Compound  Space group  Case  Theory  Result
monoclinic InAl5N6  Cm, monoclinic  V_Al^× defect (site 1 of 5), supercell size: 36 atoms  r2SCAN  net spin magnetization integrated over the cell 3.001 μ_B
beta-tin(IV) nitride  -  C_N defect (site 2 of 2), 1/16 substitution  PBEsol  a 8.898 Å; unit cell dimension c 3.427 Å; mean distance between the dopant and its 3 nearest neighbours 2.101 Å; lattice volume change on a per-atom basis 1.302 %